Computed values

* hydroxylated monoclinic HfO2(-111), with 2.3 terminal OH and 2.3 bridging OH per nm², band of the umbrella of CH3 bonded to Si (2 modes per cell) at the reacting site after the step O-H* + SiMe2(NMe2)2 → O-SiMe2(NMe2)* + HNMe2, 1.3 nm² cell: DFT (PBEsol) (remark: such values missed their lab check in r2SCAN+rVV10; the product may have lower forms) harmonic wavenumber (intensity-weighted mean) 1201 cm-1
* Gd-doped wurtzite AlN with Gd on 33.3% of cation sites, (0001) film, biaxial strain ε = -1%, one quasi-random cation arrangement in an Al32Gd16N48 cell: DFT-LDA (remark: the same calculation in r2SCAN+rVV10 missed its lab check) optical permittivity perpendicular to c 5.92, optical permittivity along c 5.95